First-principles data

At the PBE level, Y2TaNbO8 [C2] (remark: doubtful: it includes the strain energy of another functional's geometry) shows a formation energy of -3.24 eV per atom.

At the r²SCAN level, Al2GaAs3 [No. 9] (remark: doubtful: it includes the strain energy of another functional's geometry) shows a formation energy of -0.57 eV per atom.